When W2MoS3O6 (space group Cmmm) is calculated with GGA-PBEsol (remark: doubtful: the cell and its end members may not have kept one structure), the enthalpy of mixing ΔH_mix from the Cmmm end members W₂MoO₉ and W₂MoS₉ is 225.1 meV atom⁻¹.

We ran GGA-PBEsol on W₂MoS₆O₃ (space group Cmmm) (remark: doubtful: the cell and its end members may not have kept one structure) and found that its enthalpy of mixing ΔH_mix from the Cmmm end members W₂MoO₉ and W₂MoS₉ is -0.578 meV atom⁻¹.